Formula; Symmetry; Theory; me* at 12° from [101] [m_0]; me* at 8° from [110] [m_0]; me* at 13° from [1−1−1] [m_0]
Sr2AgF6; P-1, triclinic; r2SCAN; 4.7; 11; 35